First-principles data

According to AM05, Y₂AlPbSi₂ (space group No. 2) has a calculated band gap of 0.00 eV.
According to HSEsol, the (100) face of anatase (TiO₂) (3.8 Å thin film) has a calculated band gap of 4.20 eV. Experiment gives bulk TiO2 (anatase, I41/amd) a band gap of 3.2 eV (bulk).